Calculated properties

[ωB97X-D3(BJ)] pre-reactive complex for the oxidative addition reaction IrH(PF3)3 + HI → IrH2I(PF3)3 in the gas phase, S = 0: I-H distance (bond that the reaction breaks) = 1.61 Å, I-H Mayer bond order (bond that the reaction breaks) = 0.95, Ir-I distance (bond that the reaction forms) = 2.70 Å, Ir-I Mayer bond order (bond that the reaction forms) = 0.43, Ir-H distance (bond that the reaction forms) = 3.44 Å, Ir-H Mayer bond order (bond that the reaction forms) = 0.00
[ωB97X-D3(BJ)] the gas-phase oxidative addition Cu(hfac) + HI → CuH(hfac)I, hfac: hexafluoroacetylacetonate (remark: a species has a lower, rearranged form; a species is a high-lying triplet, not what would really form): I-H distance (broken bond, in the product) = 2.61 Å, I-H Mayer bond order (broken bond, in the product) = 0.11, Cu-I distance (new bond in the product) = 2.52 Å, Cu-I Mayer bond order (new bond in the product) = 0.82, Cu-H distance (new bond in the product) = 1.62 Å, Cu-H Mayer bond order (new bond in the product) = 0.68